DFT results

Task: estimate the ωB97M-V//ωB97X-D3(BJ) result for gaseous ZnO (name: zinc monoxide) (remark: spin-contaminated; not a one-electron transition, so may not be a spectrum's first strong band; the neutral has a lower form).
Answer: cation energy change on optimisation from the neutral molecule's geometry -0.05 eV